DFT results

crystal  symmetry  functional  remark  formation energy [eV per atom]
Cu3Co7  P-6m2, No. 187  SCAN+rVV10  doubtful: it includes the strain energy of another functional's geometry  0.1